{"compound": "a-InGaZnO4 cooled at a rate of 270 × 10¹² K/s", "system": "O atom (bonded to 3 In and 1 Zn; 2.56 Å from the defect) at an O vacancy holding two H (charge +2; as one H on metal and a hydroxyl; the missing O was bonded to 1 In, 1 Ga and 2 Zn; nearest metals Ga at 1.8 Å, Zn at 2.1 Å, In at 2.3 Å, Zn at 2.5 Å and Zn at 3.3 Å)", "method": "r²SCAN", "remark": "not checked against measurements; a learned potential made the glass; without the cell's charged background, about 0.2 eV higher per unit of positive charge; with the core hole its sign may differ", "ΔE_B(O 1s, initial state) with respect to the pristine-film O average [eV]": 0.40, "ΔE_B(O 1s, initial state) with respect to the same site in the defect-free cell [eV]": 0.17}